First-principles data

Al3NPSb in Cm
functional: DFT (r2SCAN)
average DOS within approximately ±0.2 eV of the Fermi level: 0.131 states/eV per atom